Task: estimate the r2SCAN with HSE06 band edges result for interstitial H in K2Si2O5 (Cc) (in the growth that favours it most).
Answer: formation energy ΔEf with the Fermi level at the center of the bandgap 0.83 eV

Q: What does r2SCAN+rVV10 with HSE06 band edges give for Se on W's site in W3Se4S2 (P-6m2) (site 2h at 1/3 2/3 0.32) (remark: further charges may be stable; The perfect crystal gains by a distortion that a defect or a carrier set off in another calculation, so it is probably unstable at 0 K, and these numbers are for the undistorted form)?
A: The E(0/-) - E_VBM is 1.00 eV and the E_CBM - E(0/-) is 0.07 eV.

Task: estimate the DFT-r2SCAN result for Vac_C-mediated Bi_C diffusion in diamond-cubic C (Fd-3m) (1- charge state) (remark: r2SCAN's barrier changed by -0.99 eV from the smaller supercell to the larger, so it may not be converged in the cell's size).
Answer: 3D migration barrier 10.45 eV and highest saddle-point energy for solute jumps 10.45 eV

Task: estimate the DFT-r2SCAN result for a GaPdLiF6(0001) slab (P-31c) (top layer half a layer of Pd, then 3 F).
Answer: outward shift δz of outer Pd atoms with respect to mid-slab -0.99 Å

Q: What does DFT-r2SCAN give for the (010) surface of Pd4Ge (Cmmm) (ending in 2 Pd over Ge)?
A: The outward shift δz of outer Pd atoms with respect to mid-slab is -0.14 Å.

Q: What does DFT-r2SCAN give for the (11-20) surface of Ba3CrS5 (P63/mcm) (ending in S over 2 Ba)?
A: The outward shift δz of outer S atoms with respect to mid-slab is -0.09 Å.

Task: estimate the DFT-r2SCAN result for a neutral Pd vacancy in PdBi (P63/mmc) (Pd-rich).
Answer: E_f 0.8 eV

Task: estimate the r2SCAN+rVV10 with HSE06 band edges result for O_N in CdCON2H4Cl2 (P-1) (site 2i at 0.23 0.84 0.42, in equilibrium with the phases into which the crystal would decompose).
Answer: charge-state +1 formation energy (EF at the VB maximum) -1.50 eV, charge-state 0 formation energy (EF at the VB maximum) 2.28 eV and charge-state -1 formation energy (EF at the VB maximum) 6.64 eV

Task: estimate the DFT-HSE06 result for O migration by the vacancy mechanism in CaF2 (fluorite-type, on F's site, paired with a vacancy of F, charge 0) (remark: this method missed its lab check).
Answer: 3D migration barrier 1.03 eV

Task: estimate the DD-RSH-CAM result for Vac_O in Cd2Na3AsO6 (C2/m) (site 4i at 0.29 0 0.7) (remark: further charges may be stable).
Answer: E(2+/+) - E_VBM 3.30 eV, E_CBM - E(2+/+) 1.27 eV, E(+/0) - E_VBM 3.47 eV and E_CBM - E(+/0) 1.11 eV

Task: estimate the r2SCAN with HSE06 band edges result for Al_Hf in Hf2CuLaN4 (Cmcm) (in equilibrium with the phases into which the crystal would decompose).
Answer: charge-state 0 formation energy (EF at the VB maximum) 3.12 eV and charge-state -1 formation energy (EF at the VB maximum) 3.12 eV

Task: estimate the r2SCAN with HSE06 band edges result for P_Al in AlN (in the growth that favours it most).
Answer: formation energy ΔEf with the Fermi level at the center of the bandgap 1.20 eV